First-principles data

crystal	symmetry	case	functional	remark	substitution energy [eV]
D022 TaPd$_{3}$	#139	Y replacing Pd (site 2 of 2), 1 in 27	vdW-DF3-opt1	doubtful: it includes the strain energy of another functional's geometry	1.7
A15 Ta$_{3}$Au	#223	Pt replacing Ta, 1 in 24	DFT-PBEsol	-	-0.8